First-principles data

ScAgH4Cr2O10 [P-1, no. 2], neutral H interstitial, supercell size: 36 atoms, reference: pure elements | r²SCAN+rVV10 | defect formation energy: -0.4 eV